{"formula": "uncovered (0001) face of cobalt", "case": "surface Co atom (bonded to 9 Co, and to Si of the adsorbate; 0.1 Å below the adsorbate-free surface's top heavy atom) beside reacted Si(nPr)Cl3 (split into C3H7ClSi (on Co) and 2 × Cl (on Co)), coverage 1.19 per nm²", "xc": "PBEsol ΔSCF on r²SCAN+rVV10 geometries", "remark": "its lab check passed, but had no case like this; its calibration, in a metal, may not carry over; other products may be lower; about the mean of a spin-split line", "core-level Co 2p3/2 binding energy (from the Fermi level, calibrated to one measured line) [eV]": 778.36}
{"formula": "clean CoSi2(111) surface with Si–Co–Si trilayer termination", "case": "surface Co atom (bonded to H and 7 Si; 0.6 Å below the adsorbate-free surface's top heavy atom) beside reacted SiH(NMe2)3 (split into C6H18N3Si (on Co and Si) and H (on Co)), coverage 0.91 per nm²", "xc": "RPBE ΔSCF on r²SCAN+rVV10 geometries", "remark": "its lab check passed, but had no case like this; its calibration, in a metal, may not carry over; other products may be lower", "core-level Co 2p3/2 binding energy (from the Fermi level, calibrated to one measured line) [eV]": 778.60}